DFT results

Within r²SCAN, Al3CuIr2Zr2Hf (Amm2, orthorhombic) is found to have a ⟨q_Bader⟩(Hf) of 1.68 e, a ⟨q_Bader⟩(Zr) of 1.64 e, a ⟨q_Bader⟩(Ir) of -3.00 e, a ⟨q_Bader⟩(Cu) of -2.59 e and a ⟨q_Bader⟩(Al) of 1.21 e.
Within r²SCAN, Re2AgKO8 (C2/m, monoclinic) is found to have a ⟨q_Bader⟩(K) of 0.91 e, a ⟨q_Bader⟩(Ag) of 0.81 e, a ⟨q_Bader⟩(Re) of 2.90 e and a ⟨q_Bader⟩(O) of -0.94 e.